Computed values

At the optB88-vdW on rev-vdW-DF2 geometries level, an ordered monolayer of the amine C12H27N (R-NH2 → RNH2*, R = dodecyl) on adsorbate-free monoclinic HfO2(001) surface (2-molecule cell, 2.53 molecules/nm²) (remark: not checked against measurements; includes a rearrangement of the surface) shows a SAM formation energy per molecule vs the unfunctionalized surface and gas-phase precursor (negative if exothermic) of -3.01 eV.
According to r2SCAN+rVV10 on rev-vdW-DF2 geometries, an ordered monolayer of the thiol C18H38S (R-SH → RS* + ½ H2, R = octadecyl) on Ir(111) (clean surface) (2-molecule cell, 4.49 molecules/nm²) (remark: not checked against measurements; a thicker slab probably binds a little more strongly) has a SAM formation energy per molecule vs the unfunctionalized surface and gas-phase precursor (negative if exothermic) of -3.38 eV.
According to BEEF-vdW on rev-vdW-DF2 geometries, an ordered monolayer of the thiol C12H23F3S (R-SH → RS* + ½ H2, R = 12,12,12-trifluorododecyl) on Co(0001) (clean surface) (1-molecule cell, 3.81 molecules/nm²) (remark: not checked against measurements) has a SAM formation energy per molecule vs the unfunctionalized surface and gas-phase precursor (negative if exothermic) of -1.98 eV and a WF of the uncoated surface of 5.14 eV.
At the BEEF-vdW on rev-vdW-DF2 geometries level, an ordered monolayer of the amine C10H6F17N (R-NH2 → RNH2*, R = 1H,1H,2H,2H-perfluorodecyl) on W(110) (clean surface) (1-molecule cell, 3.54 molecules/nm²) (remark: not checked against measurements) shows a SAM formation energy per molecule vs the unfunctionalized surface and gas-phase precursor (negative if exothermic) of -1.81 eV and a WF of the uncoated surface of 5.05 eV.